Simulation summary

crystal & space group & system & functional & remark & result \\
\hline
amorphous HfO$_{2}$ with 6.7×10¹⁴ OH/cm² & - & tetrakis(dimethylamido)hafnium adsorbed on a full inhibitor layer of trimethoxy(phenyl)silane (bound by SiPh(OMe)3 + H* → SiC8H11O2* + CH4O; 2.5 per nm²), less one molecule per cell,, 1.19 nm² slab cell, gas phase at 10 Pa & transition-state theory on HSE06-D3(BJ)//r²SCAN+rVV10 & not checked against measurements; one patch of a glass that a learned potential made; the reference layer relaxed to a lower form; with estimated vibrations & lg θ$_{eq}$ for molecular adsorption at 250 °C, with no reactions considered -6.0 \\
the aqueous reaction Si(CH3)(OSiH3)3 + HF → SiF(CH3)(OSiH3)2 + SiH3(OH) & - & undissociated molecules at 1 mol/L in pure water, no explicit solvent & r²SCAN-D4/SMD//B3LYP-D4 & checked against only a few measurements; the continuum hydrates HF too weakly & Δ$_{r}$G(25 °C) -33.5 kJ/mol \\
gaseous ZrF4(PH3) & - & name: tetrafluoro(phosphine)zirconium & binary-encounter-Bethe (BEB) theory on Hartree-Fock orbitals with an ωB97M-V threshold & not checked against measurements; Hartree-Fock's electronic state may differ from DFT's & maximum total electron ionization cross section σ$_{max}$ 10.8 Å²; energy of the electron-impact ionisation cross-section maximum 101 eV \\
Si(100)-(2×1), with one Cl on each dimer atom & - & surface Cl atom (bonded to Si; 1.1 Å below the adsorbate-free surface's top heavy atom) beside intact adsorbed 1,3-dimethylimidazol-2-ylidene, coverage 0.85 per nm² & r²SCAN on r²SCAN+rVV10 geometries & a bond of the surface opens & Bader atomic charge q(Cl) in the electronic ground state -0.70 e; Cl Bader charge (core-hole state, incl. hole charge) -0.05 e \\
Si dangling bond (backed by three O) with added H near the interface of nitrided SiO2 on Si(110) & - & within non-crystalline SiO$_{2}$, 6.1 Å from interface no. 1 & HSE06 & one site in one model; shallow levels aren't counted; a lower structure may be missing & stable charge q for E$_{V}$ ≤ E$_{F}$ ≤ E$_{C}$ of Si 0.00 e \\
AlH$_{2}$(N(CH$_{3}$)$_{3}$)* → AlH(N(CH$_{3}$)$_{3}$)* + H* on Ir(111) & - & - & r²SCAN+rVV10//rev-vdW-DF2 & this method puts whole depositions too far uphill; a bond is so stretched that an adsorbate may be little more than its pieces & reaction energy with each species adsorbed separately 0.01 eV \\
an O vacancy with added S near the interface of amorphous Al2O3 on amorphous In3GaZn2O8 & - & 0.4 Å into the amorphous Al2O3 from interface 1 & HSE06 & one site in one model; a lower structure may be missing; not checked against measurements & binding energy with respect to atomic S (positive = exothermic binding), q = +2 → +2 0.83 eV; binding energy with respect to atomic S (positive = exothermic binding) at E$_{F}$ = E$_{C}$ of amorphous In$_{3}$GaZn$_{2}$O$_{8}$ 1.88 eV \\
aqueous half-reaction [RuF(OH)3(H2O)2] + e⁻ ⇌ [RuF(OH)3(H2O)2]⁻ & - & - & ωB97M-V/SMD//B3LYP-D4 with 12 explicit outer waters & the method's mean absolute error on like measurements is 0.19 V & standard half-cell reduction potential versus SHE 0.49 V \\
zinc-blende gallium(III) arsenide & F$\bar{4}$3m, cubic & $\mathrm{Li_{i}}$ defect, q = +1, defect density 1×10²⁰ cm⁻³, without phonon-carrier scattering & HSE06 (partly with r²SCAN force constants) + T-matrix and Boltzmann transport & the same calculation in r2SCAN missed its lab check on dopants that give free carriers; the defect's scattering is probably a little low & average rate of phonon scattering by defects at 0.5 THz 0.0020 ns⁻¹; average rate of phonon scattering by defects at 1 THz 0.049 ns⁻¹; average rate of phonon scattering by defects at 1.5 THz 0.48 ns⁻¹; average rate of phonon scattering by defects at 2 THz 6.0 ns⁻¹; average rate of phonon scattering by defects at 3 THz 29 ns⁻¹; average rate of phonon scattering by defects at 4 THz 4.4 ns⁻¹ \\
AlMe3 adsorbed on a free monolayer of MoS2, with one top S in 16 missing & - & adsorbed without dissociation, 0.72/nm² & RPBE-D3//r²SCAN+rVV10 & not checked against measurements; counts from the monomer, though the vapour can be largely dimers & adsorption energy (negative if bound) -0.70 eV \\
gas-phase dissociative electron attachment e⁻ + AlCl2(SMe) → AlCl(SMe) + Cl⁻ & - & - & r²SCAN-D4//ωB97X-D3(BJ) & not checked against measurements & thermodynamic threshold (T = 0 K) 1.34 eV \\
tetragonal ordered Ge$_{0.25}$Si$_{0.75}$ & P$\bar{4}$m2, tetragonal & $\mathrm{Ir_{Si}}$ defect, at the 1c lattice site of an ordered alloy, surrounded by 4 silicon atoms averaging 2.36 Å from the site & G0W0 from r²SCAN + r²SCAN relaxation energies & spin-orbit coupling matters here, and is left out; less sure for a partly filled d or f shell; a charge may not be stable; not converged with the cell's size; not checked against measurements & ε(0/-) − E$_{v}$ 0.85 eV \\